Calculated properties

compound, space group, system, method, remark, result
KCl2, Fm-3m, -, DFT-r2SCAN, -, N(E) within ~0.2 eV of EF 2.385 states/eV per atom; average electron speed at the Fermi level 1.762 10⁵ m/s
HfSn₂Te₆, "C2/m, monoclinic", -0.5% uniaxial strain along [001], rev-vdW-DF2, doubtful, N(E) within ~0.2 eV of EF 0.634 states/eV per atom
Hf₄C₃O, "R3̄m, rhombohedral", -, r²SCAN+D3(BJ)-ATM, -, N(E) within ~0.2 eV of EF 0.274 states/eV per atom
WP2, Cmc21, +4.5% shear strain between [001] and [100], OFR2, -, N(E) within ~0.2 eV of EF 0.177 states/eV per atom; energy difference ΔE with respect to the unstrained lattice 14.74 meV atom⁻¹; shearing stress (τ) 7.070 GPa
α-Ta2C, P-3m1, -, HSEsol, -, N(E) within ~0.2 eV of EF 0.206 states/eV per atom; average electron speed at the Fermi level 5.062 10⁵ m/s
In₄NAs₃, "Pmm2, orthorhombic", -0.75% biaxial strain in the (001) plane, DFT-HSE06, -, N(E) within ~0.2 eV of EF 0.015 states/eV per atom
VAlO₃, "P6₃/mmc, hexagonal", -, DFT (LDA), -, N(E) within ~0.2 eV of EF 0.923 states/eV per atom; DOS spin polarization near EF 100 %; largest on-site spin moment 1.557 μB
Ta₂MoS₅Se, "Cm, monoclinic", +4.5% shear strain between [100] and [010], rVV10, -, N(E) within ~0.2 eV of EF 0.659 states/eV per atom; energy difference ΔE with respect to the unstrained lattice 7.952 meV atom⁻¹; shearing stress (τ) 2.845 GPa
TiWNbC₃, "P3m1, trigonal", -, DFT-PBEsol, -, N(E) within ~0.2 eV of EF 0.367 states/eV per atom
Nb₂TiTa₅, "Imm2, orthorhombic", -, DFT-PBEsol, -, N(E) within ~0.2 eV of EF 1.440 states/eV per atom
Sc₆RuSe₂, "P6̄2m, hexagonal", -, WC, -, N(E) within ~0.2 eV of EF 1.005 states/eV per atom
VCuAl, "P4/nmm, tetragonal", -, DFT-r2SCAN, -, N(E) within ~0.2 eV of EF 0.499 states/eV per atom
Sr₄CaCu, "P4/mmm, tetragonal", -, DFT-HSE06, doubtful, N(E) within ~0.2 eV of EF 0.949 states/eV per atom
RuNi5Cu2, P-6m2, at 10 GPa, AM05, -, N(E) within ~0.2 eV of EF 1.617 states/eV per atom; DOS spin polarization near EF -62.36 %; largest on-site spin moment 0.614 μB
LaFeC₂, "Cc, monoclinic", -, DFT-r2SCAN, -, N(E) within ~0.2 eV of EF 0.395 states/eV per atom; DOS spin polarization near EF -28.53 %; largest on-site spin moment 1.533 μB
SnCd₂STe₂, "P3̄m1, trigonal", -, mBEEF, -, N(E) within ~0.2 eV of EF 0.146 states/eV per atom
Lu₂ZnGe₂, "Immm, orthorhombic", -, DFT-r2SCAN, -, N(E) within ~0.2 eV of EF 0.602 states/eV per atom; VRH shear modulus G 47.48 GPa; Young's modulus E in the Hill approximation 120.7 GPa; Poisson's ratio (Voigt–Reuss–Hill average) 0.271; longitudinal wave velocity of the polycrystalline aggregate 4.012 km/s; transverse acoustic velocity vT in polycrystalline form 2.248 km/s
La₄Ag₃Au, "P4/mmm, tetragonal", at 4 GPa, DFT-r2SCAN, -, N(E) within ~0.2 eV of EF 0.903 states/eV per atom
YCo2P2, I4/mmm, -, PBEsol+SOC, -, N(E) within ~0.2 eV of EF 0.492 states/eV per atom; largest on-site spin moment 0.577 μB; maximum absolute local orbital moment 0.030 μB
Ti₅V, "Amm2, orthorhombic", -, vdW-DF2, -, N(E) within ~0.2 eV of EF 1.323 states/eV per atom
PdAu₆Sn, "I4/mmm, tetragonal", -, DFT-PBEsol, -, N(E) within ~0.2 eV of EF 0.263 states/eV per atom; VRH shear modulus G 32.93 GPa; Young's modulus E in the Hill approximation 92.44 GPa; elastic stiffness c11 187.5 GPa; elastic stiffness c12 151.1 GPa; elastic stiffness c13 143.8 GPa
WRu₂Pt, "Amm2, orthorhombic", -2% biaxial strain in the (001) plane, revTPSS, -, N(E) within ~0.2 eV of EF 0.720 states/eV per atom; energy difference ΔE with respect to the unstrained lattice 19.11 meV atom⁻¹; average in-plane stress (tensile positive) -11.18 GPa
AuGeBi, "P3m1, trigonal", -, DFT-r2SCAN, -, N(E) within ~0.2 eV of EF 0.401 states/eV per atom; average electron speed at the Fermi level 9.015 10⁵ m/s
ordered AlP₀.₈Sb₀.₂, "R3m, rhombohedral", +0.75% uniaxial strain along [0001], WC, -, N(E) within ~0.2 eV of EF 0.045 states/eV per atom